| Compound | Symmetry | Theory | Result |
|---|---|---|---|
| monoclinic Rb2Bi2PaS6 | C2/m, No. 12 | r2SCAN+rVV10 | E(VB) − E(VB−1) in the spin channel of the valence-band maximum 1.75 eV; separation of the valence-band edges of the two spin channels 1.81 eV |
| trigonal CsLiUCl6 | P312, No. 149 | r2SCAN+U | E(VB) − E(VB−1) in the spin channel of the valence-band maximum 0.00 eV; separation of the valence-band edges of the two spin channels 1.53 eV |
| monoclinic CeMnO(AsO4) | C2/c, No. 15 | r2SCAN+U | E(VB) − E(VB−1) in the spin channel of the valence-band maximum 0.00 eV; separation of the valence-band edges of the two spin channels 2.80 eV |
| LiSr3IrO6 | C2/c | r2SCAN | E(VB) − E(VB−1) in the spin channel of the valence-band maximum 0.00 eV |
| monoclinic Cs3La2NpS6 | C2/m, No. 12 | r2SCAN+rVV10 | E(VB) − E(VB−1) in the spin channel of the valence-band maximum 0.00 eV |
| monoclinic LiUI4Cl2 | C2, No. 5 | r2SCAN+rVV10 | E(VB) − E(VB−1) in the spin channel of the valence-band maximum 0.15 eV |
| Fr3TcO3 | P21/m | r2SCAN+rVV10 | E(VB) − E(VB−1) in the spin channel of the valence-band maximum 0.01 eV |
| triclinic Ni5(PO4)4 | P-1, No. 2 | r2SCAN+U | E(VB) − E(VB−1) in the spin channel of the valence-band maximum 0.01 eV |
| orthorhombic CaZr2IrO8 | Cmmm, No. 65 | r2SCAN | E(VB) − E(VB−1) in the spin channel of the valence-band maximum 0.09 eV |
| rhombohedral AgOsF6 | R-3, No. 148 | r2SCAN | E(VB) − E(VB−1) in the spin channel of the valence-band maximum 0.05 eV |
| Sr4CrTaO8 | Cmmm | r2SCAN+U | E(VB) − E(VB−1) in the spin channel of the valence-band maximum 0.00 eV |
| orthorhombic Bi2NiO6 | Pnnm, No. 58 | r2SCAN+U | E(VB) − E(VB−1) in the spin channel of the valence-band maximum 0.00 eV |